| Crystal | Space group | Method | Remark | Onset of direct absorption at 1 per μm [eV] | Calculated onset above band gap [eV] | Onset of direct absorption at 10 per μm [eV] | Direct absorption at 589 nm [per μm] | Efficiency of an ideal solar cell 0.5 μm thick by direct absorption [%] |
|---|---|---|---|---|---|---|---|---|
| RbCoSbF6 | P3, #143 | r²SCAN+U shifted to the HSE06 gap | - | 4.93 | 0.15 | 5.89 | 0.00 | 0.0 |
| C6H10Cl2N2O | P-1, #2 | r²SCAN+rVV10 shifted to the HSE06 gap | - | 4.62 | 0.03 | 4.68 | 0.00 | 0.0 |
| C11H13CuNO6 | P2_1, #4 | r²SCAN+rVV10 shifted to the HSE06 gap | - | 3.71 | 0.10 | 5.72 | 0.00 | 0.3 |
| CsNdGeI6 | P312, #149 | r²SCAN+rVV10 shifted to the HSE06 gap | 4f levels left out | 3.50 | 0.01 | 3.57 | 0.00 | 1.3 |
| C18H18BNO | P-1, #2 | r²SCAN+rVV10 shifted to the HSE06 gap | - | 3.59 | 0.01 | 4.59 | 0.00 | 0.9 |
| K3MgIn3Br8 | R-3m | r²SCAN+rVV10 shifted to the HSE06 gap | - | 3.70 | 0.08 | 4.05 | 0.00 | 0.6 |
| lithium protactinium bromide (Li2PaBr6) | P-31m, #162 | r²SCAN+rVV10 shifted to the HSE06 gap | - | 3.38 | 0.05 | 5.89 | 0.00 | 0.4 |
| YBi(AsO4)2 | I-4m2 | r²SCAN shifted to the HSE06 gap | - | 4.75 | 0.01 | 5.10 | 0.00 | 0.0 |
| chromium protactinium titanium oxide (CrPaTiO6) | P-31c, #163 | r²SCAN+U shifted to the HSE06 gap | - | 3.51 | 0.36 | 4.25 | 0.00 | 1.2 |
| ordered Cs0.5Rb0.125K0.375H | R-3m, #166 | r²SCAN+rVV10 shifted to the HSE06 gap | - | 3.51 | 0.10 | 4.01 | 0.00 | 1.3 |
| LiNd2HO3 | Immm, #71 | r²SCAN shifted to the HSE06 gap | 4f levels left out | 4.16 | 1.09 | 5.02 | 0.00 | 0.0 |
| CsRb3K2F6 | C2/m | r²SCAN shifted to the HSE06 gap | - | 7.75 | 0.17 | 8.71 | 0.00 | 0.0 |
| LaPO4 | I41/amd | r²SCAN shifted to the HSE06 gap | - | 7.40 | 0.10 | 7.55 | 0.00 | 0.0 |
| yttrium molybdenum oxide (Y3MoO6) | R-3, #148 | r²SCAN+U shifted to the HSE06 gap | - | 3.60 | 0.34 | 5.65 | 0.00 | 0.7 |
| rubidium nickel neptunium oxide (Rb2NiNp3O12) | R-3m, #166 | r²SCAN shifted to the HSE06 gap | - | 2.77 | 0.02 | 4.05 | 0.00 | 3.4 |
| potassium cerium bromide (K3CeBr6) | P2_1/c, #14 | r²SCAN+U shifted to the HSE06 gap | - | 6.30 | 1.45 | 7.26 | 0.00 | 0.0 |
| ordered Cs0.5Na0.5AlCl4 | R-3, #148 | r²SCAN+rVV10 shifted to the HSE06 gap | - | 7.22 | 0.21 | 7.89 | 0.00 | 0.0 |
| K3PaGe2O8 | P-3m1 | r²SCAN shifted to the HSE06 gap | - | 4.77 | 0.57 | 5.34 | 0.00 | 0.0 |
| potassium thallium uranium oxide (KTlUO4) | I4mm, #107 | r²SCAN shifted to the HSE06 gap with spin–orbit coupling | - | 3.68 | 0.54 | 4.38 | 0.00 | 0.6 |
| C11H9CdN7O4 | P-1, #2 | r²SCAN+rVV10 shifted to the HSE06 gap | - | 4.16 | 0.02 | 4.52 | 0.00 | 0.0 |
| ordered Na0.5Li0.5BNH5 | P-1, #2 | r²SCAN+rVV10 shifted to the HSE06 gap | - | 6.06 | 0.53 | 7.25 | 0.00 | 0.0 |
| C2H6CsNO4S2 | P2_1/c, #14 | r²SCAN+rVV10 shifted to the HSE06 gap | - | 7.89 | 0.49 | 8.22 | 0.00 | 0.0 |
| ZnH2Se2O8 | P2_1/c, #14 | r²SCAN shifted to the HSE06 gap | - | 5.80 | 0.63 | 6.42 | 0.00 | 0.0 |
| CH5N3 | P212121 | r²SCAN+rVV10 shifted to the HSE06 gap | - | 6.22 | 0.28 | 7.06 | 0.00 | 0.0 |
| K2ThSeS2 | C2/m, #12 | r²SCAN+rVV10 shifted to the HSE06 gap | - | 3.81 | 0.15 | 4.08 | 0.00 | 0.3 |
| sodium barium protactinium oxide (NaBa3PaO6) | R-3c, #167 | r²SCAN shifted to the HSE06 gap | - | 5.66 | 0.22 | 6.31 | 0.00 | 0.0 |
| cesium thallium technetium chloride (CsTlTcCl6) | P-31c, #163 | r²SCAN+rVV10 shifted to the HSE06 gap | - | 3.03 | 0.06 | 3.10 | 0.00 | 3.6 |
| BeCl2·4H2O | P2_1/c, #14 | r²SCAN+rVV10 shifted to the HSE06 gap | - | 7.00 | 0.11 | 7.71 | 0.00 | 0.0 |
| (SF3)(BF4) | Pnma, #62 | r²SCAN+rVV10 shifted to the HSE06 gap | - | 7.60 | 0.02 | 7.64 | 0.00 | 0.0 |
| strontium protactinium chloride (Sr2PaCl8) | C2/m, #12 | r²SCAN+rVV10 shifted to the HSE06 gap | - | 4.66 | 1.34 | 6.46 | 0.00 | 0.3 |
| ordered Cs0.5K1.5S | P-4m2, #115 | r²SCAN+rVV10 shifted to the HSE06 gap | - | 3.51 | 0.57 | 4.02 | 0.00 | 1.1 |
| rubidium vanadium oxide (Rb3V5O14) | P31m, #157 | r²SCAN shifted to the HSE06 gap | - | 3.58 | 0.08 | 3.69 | 0.00 | 0.9 |